{"compound": "La2CaNi2", "space_group": "Cmmm", "method": "DFT (r2SCAN)", "formation energy per atom [eV per atom]": -0.2}
{"compound": "BaMgBiF", "space_group": "P4/nmm", "method": "DFT (PBEsol)", "formation energy per atom [eV per atom]": -1.9}
{"compound": "NbRu", "space_group": "Pmmn", "method": "SG4", "formation energy per atom [eV per atom]": 0.1}
{"compound": "Sn5HgSe6", "space_group": "C2/m", "method": "PET-MAD-S 1.6 (machine-learned potential)", "formation energy per atom [eV per atom]": -0.4}
{"compound": "ordered LiMg0.5Zn0.25Cd0.25As", "space_group": "I-42m", "method": "SCAN", "formation energy per atom [eV per atom]": -0.7}
{"compound": "MgGa2SnN4", "space_group": "Pmm2", "method": "DFT (r2SCAN)", "formation energy per atom [eV per atom]": -0.5}
{"compound": "CaIr2BP", "space_group": "I4mm", "method": "r2SCAN+rVV10", "formation energy per atom [eV per atom]": -0.8}
{"compound": "CsCl-type VFe", "method": "DFT-LDA", "formation energy per atom [eV per atom]": -0.2}
{"compound": "SrAu2Sn2", "space_group": "P21/m", "method": "PET-OMat-S (machine-learned potential)", "formation energy per atom [eV per atom]": -0.6}
{"compound": "ZnBi2Te", "space_group": "R3m", "method": "r2SCAN+D3(BJ)", "formation energy per atom [eV per atom]": -0.2}
{"compound": "MgSc2SnO6", "space_group": "R3", "method": "DFT (PBEsol)", "formation energy per atom [eV per atom]": -2.9}
{"compound": "BaIrSnO6", "space_group": "P312", "method": "DFT-LDA", "remark": "not the ground state; doubtful", "formation energy per atom [eV per atom]": -1.9}
{"compound": "PtPb2", "space_group": "Fm-3m", "method": "hybrid DFT (HSE06)", "formation energy per atom [eV per atom]": -0.3}
{"compound": "Ba4Tl3InSb4", "space_group": "Cm", "method": "DFT-LDA", "remark": "doubtful: it includes the strain energy of another functional's geometry", "formation energy per atom [eV per atom]": -0.7}
{"compound": "LaAlSn", "space_group": "P-6m2", "method": "PET-OMat-S (machine-learned potential)", "formation energy per atom [eV per atom]": -0.6}
{"compound": "GaCuOS", "space_group": "R-3m", "method": "DFT (r2SCAN)", "formation energy per atom [eV per atom]": -0.8}
{"compound": "Ti3Pt2Ga", "space_group": "P4/mmm", "method": "DFT (PBEsol)", "formation energy per atom [eV per atom]": -0.8}
{"compound": "Be5CdTe6", "space_group": "P31m", "method": "optPBE-vdW", "formation energy per atom [eV per atom]": -0.4}
{"compound": "ordered CdGe0.5Si0.5As2", "space_group": "I-4", "method": "DFT (r2SCAN)", "formation energy per atom [eV per atom]": -0.2}
{"compound": "ordered Hf0.25Ti0.75N", "space_group": "Pmmm", "method": "optPBE-vdW", "formation energy per atom [eV per atom]": -1.9}
{"compound": "ordered MoTe0.25S0.25Se1.5", "space_group": "Cm", "method": "r2SCAN+D3(BJ)", "formation energy per atom [eV per atom]": -0.7}
{"compound": "Sr2NiAl", "space_group": "R3m", "method": "OFR2", "formation energy per atom [eV per atom]": -0.2}
{"compound": "ordered Hf1.5Zr0.5Ge0.5Si0.5", "space_group": "C2", "method": "SG4", "formation energy per atom [eV per atom]": -0.8}
{"compound": "ordered Cd0.5Zn0.5Se", "space_group": "Pmc21", "method": "SG4", "formation energy per atom [eV per atom]": -0.6}
{"compound": "MgPtPdAl", "space_group": "F-43m", "method": "DFT-LDA", "formation energy per atom [eV per atom]": -0.9}
{"compound": "Fe3PbSn2", "space_group": "P6/mmm", "method": "DFT (r2SCAN)", "remark": "not the ground state; doubtful", "formation energy per atom [eV per atom]": 0.1}
{"compound": "V3PtS3Se5", "space_group": "P3m1", "method": "rev-vdW-DF2", "remark": "doubtful: it includes the strain energy of another functional's geometry", "formation energy per atom [eV per atom]": -0.7}
{"compound": "TaW2MoN4", "space_group": "Pmm2", "method": "vdW-DF2", "formation energy per atom [eV per atom]": -0.3}
{"compound": "Fe3Se", "space_group": "Cmcm", "method": "DFT (PBEsol)", "formation energy per atom [eV per atom]": 0.1}
{"compound": "AlSiS3", "space_group": "P-31m", "method": "r2SCAN+D3(BJ)", "formation energy per atom [eV per atom]": -1.0}
{"compound": "ordered In0.25Ga0.5Al0.25As", "space_group": "I-42m", "method": "r2SCAN+SOC", "formation energy per atom [eV per atom]": -0.5}
{"compound": "CsRbPtH2", "space_group": "R3m", "method": "SevenNet-l3i5 (machine-learned potential)", "remark": "doubtful: it relaxed to a cell whose proportions differ from the given one's by over 8%", "formation energy per atom [eV per atom]": -0.3}